Relaxed structures from a DFT study of the reaction NH2* + H2S → SH* + NH3 (surface group's replacement) on amorphous Si2N2O with 1.7 NH2, 3.4 OH and 3.4 NH per nm²

They can include metastable forms, forms that only their symmetry keeps from distorting, and reference structures, such as a clean host or a free molecule. Many lattices were held, and may come from another functional. Learned potentials proposed many of the starting structures, and made any amorphous part.

A slab (24 H, 38 N, 18 O and 35 Si atoms), relaxed in r2SCAN+rVV10 with the first 43 atoms held:
115
Lattice="10.922 0 0 0.0679 10.7905 0 0 0 25" pbc="T T F"
H 0.708 9.594 6
H 10.115 7.177 6.79
N 0.896 10.101 6.853
H 7.608 5.787 6.981
H 4.85 7.588 7.139
H 3.106 3.447 7.18
H 0.412 4.178 7.15
H 6.426 8.573 7.28
H 3.903 5.499 7.486
H 7.761 3.693 7.649
O 9.733 1.228 7.785
H 4.053 0.94 7.923
N 7.094 8.241 7.956
Si 10.594 10.637 7.956
N 2.712 3.195 8.079
Si 4.576 6.609 8.206
Si 7.427 6.565 8.23
Si 10.137 7.73 8.165
N 9.49 9.339 8.226
N 7.232 0.273 8.261
Si 1.631 9.395 8.302
H 3.095 9.39 8.338
N 7.762 3.068 8.436
Si 1.142 3.917 8.402
H 6.286 0.528 8.525
Si 8.35 1.5 8.583
N 0.922 7.84 8.628
Si 3.59 1.934 8.909
Si 7.85 9.495 8.861
N 6.018 6.035 9.082
N 8.939 6.819 9.06
N 0.775 10.541 9.269
N 3.588 7.161 9.469
O 0.424 2.97 9.571
N 1.164 5.246 9.554
Si 1.85 6.815 9.665
O 4.874 2.335 9.835
O 2.588 1.441 10.069
Si 8.107 3.356 10.133
N 8.503 1.684 10.304
N 9.365 4.446 10.44
Si 9.002 6.091 10.548
Si 0.161 4.258 10.594
Si 1.458 0.439 10.608
N 7.654 9.661 10.61
Si 6.164 5.466 10.729
N 6.688 3.829 10.954
Si 3.831 7.171 11.188
Si 7.768 0.539 11.258
Si 5.567 2.568 11.289
O 10.336 6.609 11.291
N 2.101 7.253 11.347
O 2.45 10.032 11.269
N 7.523 6.31 11.391
O 4.795 5.887 11.498
N 0.433 1.04 11.887
N 6.268 1.113 11.974
O 4.389 8.367 12.142
Si 1.804 8.778 12.066
N 0.134 9.108 12.074
O 4.59 3.364 12.29
N 0.419 4.021 12.321
Si 7.959 9.209 12.316
N 8.798 10.728 12.538
Si 10.423 7.64 12.554
Si 10.466 10.613 12.682
Si 0.831 2.421 12.866
Si 8.008 6.413 13.034
N 8.824 7.917 12.973
N 2.449 2.234 13.331
Si 5.912 0.172 13.443
N 6.625 9.33 13.402
Si 3.683 3.372 13.6
Si 10.741 5.074 13.716
N 0.362 6.742 13.705
N 2.306 8.673 13.717
Si 3.978 8.971 13.657
N 4.3 10.679 13.741
N 8.981 5.155 13.759
O 3.195 4.821 14.109
O 10.897 2.147 14.259
N 6.869 6.456 14.291
O 10.717 10.468 14.313
Si 3.244 1.125 14.406
O 6.588 0.963 14.724
Si 6.441 8.097 14.693
O 6.811 3.686 14.791
Si 1.375 7.667 14.78
N 4.381 2.411 14.87
Si 7.685 5.054 14.979
N 4.773 8.216 14.954
N 0.621 4.562 15.143
Si 0.335 0.88 15.226
Si 6.035 2.368 15.357
H 4.246 7.469 15.406
N 2.018 0.665 15.51
Si 2.253 5.006 15.464
H 10.791 9.09 15.52
H 0.338 3.686 15.552
N 2.357 6.674 15.781
O 0.518 8.484 15.907
O 7.391 8.469 15.978
H 7.424 9.407 16.191
H 2.278 10.705 16.168
H 3.377 3.387 16.447
H 9.552 1.052 16.647
N 8.052 5.235 16.618
O 10.513 0.995 16.66
O 2.817 4.134 16.713
H 2.205 6.908 16.758
H 8.464 6.111 16.912
N 6.369 2.321 17.03
H 8.437 4.458 17.137
H 6.3 3.194 17.537
H 6 1.567 17.592

A slab (23 H, 37 N, 18 O, 1 S and 35 Si atoms), relaxed in r2SCAN+rVV10 with the first 43 atoms held:
114
Lattice="10.922 0 0 0.0679 10.7905 0 0 0 25" pbc="T T F"
H 0.708 9.594 6
H 10.115 7.177 6.79
N 0.896 10.101 6.853
H 7.609 5.787 6.981
H 4.85 7.588 7.139
H 3.106 3.447 7.18
H 0.412 4.178 7.151
H 6.426 8.573 7.28
H 3.903 5.499 7.486
H 7.761 3.693 7.649
O 9.733 1.228 7.785
H 4.053 0.94 7.923
N 7.094 8.241 7.956
Si 10.594 10.637 7.956
N 2.712 3.195 8.079
Si 4.576 6.609 8.206
Si 7.427 6.565 8.23
Si 10.137 7.73 8.165
N 9.49 9.339 8.226
N 7.232 0.273 8.261
Si 1.631 9.395 8.302
H 3.095 9.39 8.338
N 7.762 3.069 8.437
Si 1.142 3.917 8.402
H 6.286 0.528 8.525
Si 8.35 1.501 8.583
N 0.922 7.84 8.628
Si 3.59 1.934 8.909
Si 7.85 9.495 8.861
N 6.018 6.035 9.082
N 8.939 6.819 9.06
N 0.775 10.541 9.269
N 3.588 7.161 9.469
O 0.424 2.97 9.571
N 1.164 5.246 9.554
Si 1.85 6.815 9.665
O 4.874 2.335 9.835
O 2.588 1.441 10.069
Si 8.107 3.356 10.133
N 8.503 1.684 10.305
N 9.365 4.446 10.44
Si 9.002 6.091 10.548
Si 0.161 4.258 10.594
Si 1.458 0.439 10.608
N 7.655 9.654 10.612
Si 6.161 5.464 10.728
N 6.687 3.827 10.955
Si 3.833 7.175 11.189
Si 7.766 0.534 11.252
Si 5.568 2.563 11.289
O 10.335 6.605 11.293
N 2.101 7.254 11.347
O 2.451 10.033 11.268
N 7.522 6.307 11.39
O 4.795 5.888 11.499
N 0.434 1.041 11.885
N 6.262 1.101 11.953
O 4.389 8.373 12.142
Si 1.805 8.78 12.066
N 0.133 9.108 12.071
O 4.605 3.359 12.308
N 0.421 4.017 12.323
Si 7.958 9.213 12.326
N 8.799 10.73 12.533
Si 10.422 7.642 12.552
Si 10.466 10.614 12.679
Si 0.837 2.414 12.87
Si 7.997 6.418 13.031
N 8.823 7.915 12.976
N 2.454 2.23 13.333
Si 5.918 0.185 13.443
N 6.63 9.34 13.418
Si 3.686 3.369 13.612
Si 10.75 5.07 13.703
N 0.36 6.739 13.701
N 2.306 8.678 13.717
Si 3.982 8.979 13.66
N 8.979 5.147 13.757
N 4.306 10.687 13.753
O 3.179 4.818 14.108
O 10.905 2.149 14.266
N 6.868 6.46 14.295
O 10.727 10.47 14.305
Si 3.246 1.129 14.424
O 6.607 1.034 14.665
Si 6.446 8.118 14.717
Si 1.371 7.673 14.776
N 4.37 2.422 14.895
O 6.742 3.765 14.944
Si 7.711 5.068 14.979
N 4.774 8.217 14.951
Si 0.331 0.876 15.235
N 0.601 4.576 15.157
Si 6.021 2.362 15.404
H 4.248 7.472 15.406
N 2.015 0.674 15.522
H 0.338 3.675 15.53
Si 2.248 5.012 15.468
H 10.783 9.102 15.508
N 2.346 6.679 15.782
O 0.488 8.473 15.894
O 7.339 8.559 16.01
H 2.285 10.76 16.225
H 7.84 7.854 16.441
H 3.362 3.389 16.46
H 9.711 5.532 16.519
H 9.546 0.931 16.668
O 10.509 0.965 16.664
O 2.809 4.146 16.719
H 2.209 6.92 16.759
S 8.446 5.35 16.957
N 6.334 2.162 17.053
H 6.184 1.275 17.507
H 6.346 2.927 17.707

A slab (23 H, 37 N, 18 O, 1 S and 35 Si atoms), relaxed in r2SCAN+rVV10 with the first 43 atoms held:
114
Lattice="10.922 0 0 0.0679 10.7905 0 0 0 25" pbc="T T F"
H 0.708 9.594 6
H 10.115 7.177 6.79
N 0.896 10.101 6.853
H 7.609 5.787 6.981
H 4.85 7.588 7.139
H 3.106 3.447 7.18
H 0.412 4.178 7.151
H 6.426 8.573 7.28
H 3.903 5.499 7.486
H 7.761 3.693 7.649
O 9.733 1.228 7.785
H 4.053 0.94 7.923
N 7.094 8.241 7.956
Si 10.594 10.637 7.956
N 2.712 3.195 8.079
Si 4.576 6.609 8.206
Si 7.427 6.565 8.23
Si 10.137 7.73 8.165
N 9.49 9.339 8.226
N 7.232 0.273 8.261
Si 1.631 9.395 8.302
H 3.095 9.39 8.338
N 7.762 3.069 8.437
Si 1.142 3.917 8.402
H 6.286 0.528 8.525
Si 8.35 1.501 8.583
N 0.922 7.84 8.628
Si 3.59 1.934 8.909
Si 7.85 9.495 8.861
N 6.018 6.035 9.082
N 8.939 6.819 9.06
N 0.775 10.541 9.269
N 3.588 7.161 9.469
O 0.424 2.97 9.571
N 1.164 5.246 9.554
Si 1.85 6.815 9.665
O 4.874 2.335 9.835
O 2.588 1.441 10.069
Si 8.107 3.356 10.133
N 8.503 1.684 10.305
N 9.365 4.446 10.44
Si 9.002 6.091 10.548
Si 0.161 4.258 10.594
Si 1.457 0.44 10.608
N 7.654 9.654 10.613
Si 6.161 5.465 10.728
N 6.687 3.827 10.955
Si 3.833 7.177 11.189
Si 7.767 0.534 11.251
Si 5.567 2.564 11.289
O 10.337 6.606 11.29
N 2.102 7.256 11.347
O 2.451 10.035 11.27
N 7.522 6.307 11.387
O 4.793 5.888 11.497
N 0.432 1.042 11.885
N 6.262 1.101 11.955
O 4.391 8.374 12.143
Si 1.804 8.781 12.067
N 0.132 9.108 12.071
O 4.604 3.36 12.309
N 0.421 4.018 12.322
Si 7.96 9.212 12.327
N 8.799 10.73 12.535
Si 10.422 7.64 12.551
Si 10.466 10.614 12.679
Si 0.832 2.416 12.87
Si 7.996 6.413 13.029
N 8.822 7.912 12.972
N 2.452 2.228 13.33
Si 5.922 0.182 13.443
N 6.635 9.34 13.428
Si 3.677 3.374 13.607
Si 10.749 5.073 13.708
N 0.364 6.741 13.699
N 2.305 8.682 13.718
Si 3.982 8.977 13.662
N 8.983 5.156 13.759
N 4.311 10.687 13.758
O 3.18 4.819 14.115
O 10.902 2.148 14.266
N 6.862 6.449 14.283
O 10.726 10.47 14.306
Si 3.243 1.127 14.42
O 6.62 1.045 14.661
Si 6.445 8.101 14.714
Si 1.37 7.675 14.776
N 4.367 2.423 14.888
O 6.76 3.765 14.974
Si 7.729 5.083 14.999
N 4.773 8.214 14.952
Si 0.331 0.876 15.234
N 0.606 4.574 15.154
Si 6.009 2.374 15.372
H 4.243 7.47 15.405
N 2.015 0.681 15.523
H 0.33 3.685 15.544
Si 2.244 5.014 15.475
H 10.777 9.099 15.505
N 2.347 6.684 15.78
O 0.484 8.473 15.893
O 7.347 8.514 16.013
H 2.288 10.779 16.237
H 3.354 3.407 16.533
H 7.773 7.768 16.457
N 8.33 5.353 16.564
H 9.552 0.868 16.68
O 10.511 0.964 16.666
O 2.795 4.169 16.743
H 9.316 5.569 16.652
H 2.217 6.926 16.757
H 8.017 4.789 17.341
H 6.12 0.848 17.461
S 6.312 2.177 17.472

A slab (23 H, 37 N, 18 O, 1 S and 35 Si atoms), relaxed in r2SCAN+rVV10 with the first 43 atoms held:
114
Lattice="10.922 0 0 0.0679 10.7905 0 0 0 25" pbc="T T F"
H 0.708 9.594 6
H 10.115 7.177 6.79
N 0.896 10.101 6.853
H 7.608 5.787 6.981
H 4.85 7.588 7.139
H 3.106 3.447 7.18
H 0.412 4.178 7.15
H 6.426 8.573 7.28
H 3.903 5.499 7.486
H 7.761 3.693 7.649
O 9.733 1.228 7.785
H 4.053 0.94 7.923
N 7.094 8.241 7.956
Si 10.594 10.637 7.956
N 2.712 3.195 8.079
Si 4.576 6.609 8.206
Si 7.427 6.565 8.23
Si 10.137 7.73 8.165
N 9.49 9.339 8.226
N 7.232 0.273 8.261
Si 1.631 9.395 8.302
H 3.095 9.39 8.338
N 7.762 3.068 8.436
Si 1.142 3.917 8.402
H 6.286 0.528 8.525
Si 8.35 1.5 8.583
N 0.922 7.84 8.628
Si 3.59 1.934 8.909
Si 7.85 9.495 8.861
N 6.018 6.035 9.082
N 8.939 6.819 9.06
N 0.775 10.541 9.269
N 3.588 7.161 9.469
O 0.424 2.97 9.571
N 1.164 5.246 9.554
Si 1.85 6.815 9.665
O 4.874 2.335 9.835
O 2.588 1.441 10.069
Si 8.107 3.356 10.133
N 8.503 1.684 10.304
N 9.365 4.446 10.44
Si 9.002 6.091 10.548
Si 0.161 4.258 10.594
Si 1.457 0.439 10.609
N 7.656 9.659 10.61
Si 6.162 5.465 10.729
N 6.687 3.828 10.954
Si 3.83 7.171 11.188
Si 7.769 0.538 11.257
Si 5.567 2.567 11.289
O 10.334 6.61 11.293
N 2.099 7.253 11.347
O 2.449 10.031 11.268
N 7.523 6.307 11.393
O 4.795 5.886 11.498
N 0.435 1.041 11.89
N 6.267 1.11 11.967
O 4.387 8.367 12.141
Si 1.803 8.778 12.067
N 0.133 9.11 12.081
O 4.599 3.362 12.3
N 0.42 4.024 12.32
Si 7.96 9.209 12.316
N 8.797 10.727 12.538
Si 10.424 7.64 12.557
Si 10.466 10.616 12.688
Si 0.832 2.424 12.868
Si 8.007 6.414 13.035
N 8.823 7.915 12.976
N 2.45 2.236 13.331
Si 5.908 0.171 13.436
N 6.621 9.328 13.395
Si 3.687 3.37 13.608
Si 10.752 5.069 13.719
N 0.362 6.739 13.705
N 2.305 8.673 13.718
Si 3.977 8.971 13.657
N 4.297 10.679 13.739
N 8.983 5.153 13.769
O 3.206 4.822 14.116
O 10.889 2.154 14.254
N 6.866 6.452 14.293
O 10.714 10.477 14.32
Si 3.24 1.124 14.407
O 6.588 0.964 14.711
Si 6.44 8.101 14.691
O 6.796 3.693 14.847
Si 1.375 7.665 14.781
N 4.378 2.406 14.877
Si 7.691 5.049 14.975
N 4.774 8.216 14.953
N 0.639 4.557 15.135
Si 0.328 0.895 15.231
Si 6.027 2.349 15.379
H 4.245 7.472 15.41
N 2.012 0.667 15.507
Si 2.263 5.009 15.471
H 10.799 9.103 15.509
H 0.299 3.748 15.63
N 2.36 6.679 15.784
O 0.509 8.482 15.9
O 7.4 8.48 15.966
H 7.471 9.423 16.148
H 2.269 10.713 16.172
H 3.363 3.385 16.478
O 10.521 1.017 16.669
H 9.573 1.181 16.682
O 2.826 4.153 16.73
H 8.651 6.484 16.847
H 2.205 6.912 16.761
N 6.357 2.245 17.043
S 8.259 5.204 16.998
H 6.02 1.459 17.58
H 6.345 3.085 17.605
